Simulation summary

Compound; System; Theory; Remark; Result
clean Si(001)-(2×1) surface; reaction AsH2C(CH3)3(g) → AsHC(CH3)3* + H* (dissociative adsorption) at facing atoms of two dimer rows (bare Si and bare Si), lateral cell size 2.36 nm²; r2SCAN+rVV10; not checked against measurements; adsorption energy prior to reaction (negative values indicate binding) -1.52 eV
amorphous SiO2 with an OH coverage of 4.1 nm⁻²; "etch step (*O)SiF3 + HCl(g) → *OH + SiClF3(g) (HCl breaking the last Si-O back bond; once the site has reacted with 1 HF), starting geometry around one Si atom: Si-F bonds of 1.56, 1.57 and 1.57 Å, Si-O bond of 1.59 Å, in a cell of 1.45 nm²"; ωB97M-V//r2SCAN+rVV10; "not checked against measurements; one patch of a glass that a learned potential made; one site of one small amorphous model; the surface is metastable, as it has a lower form"; "pre-reaction adsorption energy, negative for a bound state -0.28 eV; energy of the separated products relative to the separated reactants 0.48 eV; reaction energy from the separated reactants to the separated products, at the best site found 0.42 eV; energy of the adsorbed products relative to the separated reactants, before desorption 0.08 eV; energy to desorb the gaseous product 0.40 eV"